crystal & space group & method & remark & ω$_{max}$(Γ) [cm⁻¹] \\
\hline
InAgNa$_{2}$P$_{2}$ & P$\bar{4}$m2, no. 115 & DFT (PBE) & without LO-TO splitting & 270 \\
stannite Cu2CdSnS4 & I-42m & DFT (PBEsol) & without LO-TO splitting & 338 \\
Al3In & I4/mmm & DFT (PBEsol) & without LO-TO splitting & 254 \\
InZnGaO$_{4}$ & R3m, no. 160 & DFT (r2SCAN) & without LO-TO splitting & 648 \\